r2SCAN run on O6 Rb3 Sb1 Sr2 (space group C2/m) finished: energy of formation = -2.12 eV/atom
r2SCAN run on B6 C1 Li1 (space group Amm2) finished: energy of formation = -0.27 eV/atom
r2SCAN+rVV10 run on Mn1 Si1 Sr1 (space group P4/nmm) finished: energy of formation = -0.47 eV/atom
r2SCAN run on Ga8 Pd3 Y3 (space group C2/m) finished: energy of formation = -0.74 eV/atom